Calculated properties

Q: What does HISS give for interstitial H near the interface of SiO2 on relaxed Si0.75Ge0.25(001) (on the a-SiO2 side, 5.8 Å from interface 2, bonds: 1 O at charge +1, 1 Si at charge -1) (remark: one site in one model; one charge is only metastable; its depth differs with its charge; the same calculation in HSE06 missed its lab check)?
A: The E(+1/0) − EV, with EV of Si0.75Ge0.25 is 1.31 eV.